First-principles data

NpNbO4 (C2/c) | r2SCAN | n-type DOS effective mass: 4.5 m_e | electron effective density of states (Nc) at room temperature: 2.4e+20 cm⁻³ | energy offset of the next same-spin conduction band: 0.08 eV | effective hole mass: 14 m_e | hole density-of-states effective mass: 15 m_e | effective valence band density of states (300 K): 1.5e+21 cm⁻³
tetragonal Ti5AlSb2 (I4/mcm) | r2SCAN (remark: metallic, and in good metals electrons carry most of the heat) | bulk-to-shear modulus ratio: 1.74 | longitudinal sound velocity: 6.10 km s⁻¹ | shear sound velocity: 3.48 km s⁻¹ | mean sound speed: 3.87 km s⁻¹ | Debye temperature θD: 441 K | minimum lattice thermal conductivity κ_min: 1.1 W/(m·K)